| compound | case | theory | remark | restoring force acting on the outgoing fragment, t = 13.3 fs [eV/Å] | restoring force acting on the outgoing fragment, t = 28.3 fs [eV/Å] | restoring force acting on the outgoing fragment, t = 44.8 fs [eV/Å] | restoring force acting on the outgoing fragment, t = 67.3 fs [eV/Å] | restoring force acting on the outgoing fragment, t = 95.8 fs [eV/Å] | restoring force acting on the outgoing fragment, t = 128.5 fs [eV/Å] |
|---|---|---|---|---|---|---|---|---|---|
| amorphous HfO2 with 6.7 OH per 100 Å², then with 3.3 OH per 100 Å² replaced by Cl | recoil ejection of Hf from the surface, kick along the outward normal to the Hf atom, which has 5 Hf-O and 2 Hf-Cl bonds to the surface and lies 3.39 Å below the highest atom, 1.19 nm² cell at 0 K, one trajectory after a recoil of 15.57 eV, the departing fragment being the kicked atoms with any ligands that hung on them, less any that have broken away | r2SCAN molecular dynamics | may be off, as the trajectory didn't conserve energy well; a learned potential made the glass | 7.71 | 7.89 | 5.47 | 2.59 | 2.60 | 0.74 |